Calculated properties

When a sheet of Ge1 Se1 (uniaxial strain ε_xx = +3%, x ∥ shortest lattice vector) is calculated with DFT-PBEsol (remark: doubtful: the k-points may have missed a band edge, or a crossing of bands), the EA is 3.60 eV.
We ran hybrid DFT (HSE06) on a sheet of Ge1 S1 Se1 (uniaxial ΔL/L_0 = +2.4% along the in-plane direction orthogonal to a shortest lattice vector) (remark: doubtful) and found that its EA is 5.59 eV.
We ran rev-vdW-DF2 on a sheet of SnGeBi4Te8 (+3% uniaxial strain in its plane, at right angles to a shortest lattice vector, other dimensions held) and found that its EA is 4.60 eV.
We ran DFT-PBE on a sheet of O1 Sb2 Te2 (both in-plane lattice constants changed by +0.75%) and found that its EA is 3.70 eV.